r2SCAN+rVV10 gives (0001)-oriented wurtzite Zn0.67Mg0.33O between short-circuited aluminum-terminated NiAl(001) electrodes (8 cation planes thick, ordered alloy with zigzag chains of the rarer cation, CsCl-type NiAl strained to fit the film, single domain, planes counted from the interface that the polarization points away from) (remark: not checked against measurements; an interface reacted) a cation–anion polar displacement along the film normal in cation plane 1 of 0.62 Å, a cation–anion polar displacement along the film normal in cation plane 2 of 0.64 Å, a cation–anion polar displacement along the film normal in cation plane 3 of 0.63 Å, a cation–anion polar displacement along the film normal in cation plane 4 of 0.62 Å, a cation–anion polar displacement along the film normal in cation plane 5 of 0.61 Å and a cation–anion polar displacement along the film normal in cation plane 6 of 0.61 Å.